First-principles data

## monoclinic Mg2CdZnO4 (Pm)
MACE-MPA-0+D3(BJ) (machine-learned potential) results
lowest optical phonon at the zone centre (negative if imaginary): 70.63 cm⁻¹